Simulation summary

| Formula | Case | Theory | Remark | Result |
|---|---|---|---|---|
| BPSG oxide with atomic ratios B/Si = 3/14 and P/Si = 2/14 (simulation cell Si28B6P4O75) | one Cl2 molecule, deepest energy well in a single cell, centered 3 Å from the closest atom of the undisturbed matrix, with a closest contact of 2.94 Å between Cl and O | rev-vdW-DF2 on r2SCAN+rVV10 geometries | not checked against measurements; the glass is a bond-switching model | solution energy (from the free gas, negative if bound) -0.55 eV |
| aqueous conversion of [HfCl4(H2O)2] (octahedral, singlet) to [HfCl4(H2O)4] (dodecahedral, singlet) | balanced with H2O(l) | ωB97M-V/SMD//B3LYP-D4 with no outer waters | not checked against measurements | standard Gibbs energy change at 25 °C 29.0 kJ/mol |
| amorphous In-Ga-Zn-O (In:Ga:Zn = 1:3:6) | interstitial H (charge 0; as H on metal; nearest metals Zn at 1.7 Å, Zn at 1.7 Å, Ga at 2.5 Å, Zn at 2.9 Å and In at 3.4 Å) | r2SCAN | not checked against measurements; a learned potential made the glass; the structure isn't a minimum in HSE06; this form is never the stable one in HSE06 | standard deviation of the whole ESR pattern from In, Ga and H hyperfine splittings 13.3 mT; standard deviation of the whole ESR pattern from In, Ga and H hyperfine splittings (without the nucleus that adds most) 2.5 mT; participation ratio of the spin (as a share of a cell of about 150 atoms) 0.061 |
| adlayer of NH on the Si-terminated (10-12) surface of TaSi2 | in-plane cell area 1.53 nm² | optB88-vdW//rev-vdW-DF2 | not checked against measurements; the surface itself rearranges; lies above a mixture of thinner and denser layers in rev-vdW-DF2 | mean formation energy per adsorbate (7.9 per nm², against NH3(g) and H2(g)) -0.76 eV |
| bare Ir(111) surface | S atom (in F3S; bonded to 3 F, and to 3 Ir of the surface) of reacted SF4 (split into F3S (on Ir) and F (on Ir)), adsorption density 0.98 nm⁻² | r2SCAN+rVV10 | other products may be lower | shortest bond length S-F 1.63 Å; longest bond length S-F 1.64 Å; shortest bond length S-Ir (to the surface) 2.32 Å; longest bond length S-Ir (to the surface) 2.34 Å; height above the adsorbate-free surface's top heavy atom 1.8 Å |
| encounter complex of MoOF4 and SiF2 preceding the gas-phase insertion that yields MoO(SiF3)F3 | 2S+1 = 1 | r2SCAN-D4//ωB97X-D3(BJ) | not checked against measurements | enthalpy at 298 K relative to the separated reactants -35.1 kJ/mol |
| gas-phase ion-pair formation e⁻ + SnCl3(OSiMe3) → SnCl3⁻ + OSiMe3⁺ (rearranged) + e⁻ | - | r2SCAN-D4//ωB97X-D3(BJ) | not checked against measurements | thermochemical threshold energy at 0 K 5.79 eV |
| MnP-type RhSi | - | PBEsol + Boltzmann transport | the same calculation in r2SCAN missed its lab check | phonon-limited resistivity at 295 K (along a) 263 μΩ cm; phonon-limited resistivity at 295 K (along b) 29.1 μΩ cm; phonon-limited resistivity at 295 K (along c) 66.0 μΩ cm; phonon-limited resistivity at 295 K (averaged over directions) 56.3 μΩ cm |
| amorphous In-Ga-Zn oxide (In:Ga:Zn = 2:2:1) | In atom (neighbours O at 2.10, 2.11, 2.13, 2.14 and 2.28 Å; nearest metal Zn at 3.10 Å; 3.76 Å from the defect) at interstitial H (charge +1; as a hydroxyl; nearest metals Ga at 2.3 Å, Ga at 2.5 Å, Ga at 2.6 Å, In at 2.7 Å and In at 3.5 Å) | HSE06 ΔSCF on r2SCAN geometries | not checked against measurements; a learned potential made the glass; includes a lasting rearrangement of the glass; without the cell's charged background, about 0.2 eV higher per unit of positive charge | core-level In 3d binding-energy shift (relative to its element's mean in the defect-free film) 0.13 eV |
| gas-phase reaction Pd(acac)2 + HF → PdF(acac) + Hacac | acac: acetylacetonato | ωB97M(2)//PBE0-D3(BJ) | not checked against measurements; the saddle lies below the separated products; the barrier from the reactants' complex may be much higher | activation enthalpy at 298 K (one step, from separated reactants) 71.7 kJ/mol |
| otherwise H-terminated Si(110) | band of the Si-H stretch of SiH2 bonded to two Si (2 modes per cell) at the reacting site before the step Si2H5* → SiH* + SiH4(g) (at two bonded surface atoms (Si-Si2H5 and Si-H)), in-plane cell area of 1.3 nm² | PBEsol | not checked against measurements | infrared intensity (per cell, field normal to the surface) 5.5 km/mol |
| amorphous InGaZnO4 generated with a cooling rate of 270 K/ps | In atom (bonded to 6 O; 3.24 Å from the defect) at an O vacancy (charge +2; the missing O was bonded to 3 In; nearest metals In at 2.3 Å, In at 2.5 Å, In at 2.7 Å, In at 3.2 Å and Ga at 3.5 Å) | LAK on r2SCAN geometries | such values missed their lab check, which had only other elements; a learned potential made the glass | quadrupole coupling C_Q of ¹¹⁵In 171 MHz |
| pristine W(110) | reaction LaCp3 → La(C5H5)2* + C5H5* (LaCp3 = tris(cyclopentadienyl)lanthanum), A = 1.13 nm² per cell | RPBE//r2SCAN+rVV10 | not checked against measurements | reaction energy (from the separated reactants to the adsorbed products) -0.53 eV |
| a vacancy of Ga paired with O in place of N at the 180° domain wall on (10-10) in wurtzite GaN | the zigzag inversion boundary IDB*, charge -2, defect at (0.333, 0.667, 0) and (-0.333, 0.333, 0) of the non-polar parent's cell, one defect per 99 Å² of wall | r2SCAN+rVV10 | not checked against measurements; uncorrected for its images' field, which can attract the wall | binding energy to the wall (positive if they attract) 0.682 eV; size of its energy difference between the two domains 0.000 eV |
| near-interfacial O_i defect in an a-Al2O3/a-InGa3Zn2O8 stack | 0.9 Å into the amorphous InGa3Zn2O8 from interface 2, bonded to 1 Al + 1 Ga + 1 O at charge +2, bonded to 1 Ga + 1 In + 1 Zn at charge -2 | HSE06 | one site in one model; the defect moves or rebonds away from this site; its depth differs with its charge | net spin moment (charge state -2) 0.00 μB; length of the O atom's shortest bond, to Ga (charge state -2) 1.805 Å; intrinsic atomic orbital (IAO) charge of the O atom (charge state -2) -0.92 e |
| a-SiO2 slab with 4.1 surface OH per nm² | reaction [C4H10O3P]* + Ru(tmm)(CO)3 → [C4H10O3P]Ru(tmm)(CO)2* + CO (Ru(tmm)(CO)3 = tricarbonyl(trimethylenemethane)ruthenium) at a full inhibitor layer of butylphosphonic acid (bound by BuPO3H2 + OH* → PC4H10O3* + H2O; 3.4 per nm²), less one molecule per cell,, 1.45 nm² surface unit cell, gas-phase pressure of 10 Pa | transition-state theory on r2SCAN+rVV10 | not checked against measurements; an unconfirmed saddle; one patch of a glass that a learned potential made; the slab has a lower form; with estimated vibrations | Arrhenius activation energy of the reaction from the adsorbed state (250 °C) 1.68 eV; log10 of the prefactor of the reaction from the adsorbed state in s⁻¹ (250 °C) 11.9; log10 of the rate constant of the reaction from the adsorbed state in s⁻¹ (250 °C) -4.2; log10 of the reverse rate constant in s⁻¹ (250 °C) 8.6; log10 of the reaction probability per collision (250 °C) -16.1 |